With vdW-DF-cx, we obtain for a sheet of monoclinic LuVS6 (Pm) (1 layer) a mean density of states in a window of roughly ±0.2 eV centred on EF of 0.277 states/eV per atom.